Computed values

ωB97M-V/SMD//B3LYP-D4 with no outer waters gives [Zr(C6H5O3)(OH)3(H2O)] in aqueous solution (distorted octahedral, singlet, ligand bound by 1 carbonyl O and 1 phenolic O; ligand, in any protonation state: maltolate) a Wiberg bond order between Zr and the ligand's phenolic O of 0.53, a Wiberg bond order between Zr and the ligand's carbonyl O of 0.36, a lowest Zr–hydroxide bond order (Wiberg) of 0.81, a maximum Zr–OH Wiberg bond index of 0.85 and a Wiberg bond index (WBI) of the Zr–water bond of 0.25.